DFT results

| formula | case | method | remark | log10 of the reverse reaction rate per site in s⁻¹ at unit coverages and 300 °C |
|---|---|---|---|---|
| reaction Ru(cymene)* → Ru(cyclo[C(C(CH3)2)CHCHC(CH3)CHCH])* + H* on Ru(0001) | cymene: p-cymene | harmonic transition-state theory on optB88-vdW//rev-vdW-DF2 | the same calculation in rev-vdW-DF2 missed its lab check on barriers; an adsorbate's ring lies on the surface, and has nearly left its metal | 2.9 |
| the reaction CuI* → Cu* + I* on Al-terminated θ-CuAl2(001) precovered with 6.8 I per nm² | 1.46 nm² cell | harmonic transition-state theory on r2SCAN+rVV10//rev-vdW-DF2 | the same calculation in rev-vdW-DF2 missed its lab check on clean surfaces' barriers; the surface itself rearranges; an adsorbed atom has sunk below the surface; an adsorbed state may be short-lived; the saddle has no imaginary mode on a rigid slab; the saddle is mainly another motion than the bond's breaking; may be too fast, as any rise to the separated fragments isn't counted; a reactant or product has no intact minimum | 9.7 |